DFT results

rVV10 predicts that Pt<sub>2</sub>IrS<sub>6</sub> [C2/m, No. 12] has a density of states within about 0.2 eV of the Fermi level of 0.478 states/eV per atom.